DFT results

r2SCAN predicts that Ni₅Cu₆ in C2/m has a shear modulus μ of 75 GPa and a Young's modulus of 198 GPa.
r2SCAN gives CaAs2P in P-1 a shear modulus μ of 27 GPa and a Young's modulus of 68 GPa.
r2SCAN gives SrMgAg₂ in Pnma a shear modulus μ of 15 GPa and a Young's modulus of 39 GPa.
r2SCAN gives In₂CTe in I4̄2d a shear modulus μ of 35 GPa and a Young's modulus of 89 GPa.
r2SCAN+U predicts that Ba₂GdMoO₆ in C2/m has a shear modulus μ of 65 GPa and a Young's modulus of 168 GPa.
r2SCAN predicts that SrMg₂Au in Cmcm has a shear modulus μ of 21 GPa and a Young's modulus of 53 GPa.
r2SCAN+rVV10 predicts that Mg₂Sn₂AsP₃ in C2 has a shear modulus μ of 28 GPa and a Young's modulus of 73 GPa.
r2SCAN predicts that CaZn11 in I41/amd has a shear modulus μ of 55 GPa and a Young's modulus of 135 GPa.